Simulation summary

- Cu2CoSe3 (space group Pmmn): PBEsol formation energy per atom -0.07 eV atom⁻¹
- Sc6FeSe2 (space group P-62m): SevenNet-0 (machine-learned potential) formation energy per atom -0.79 eV atom⁻¹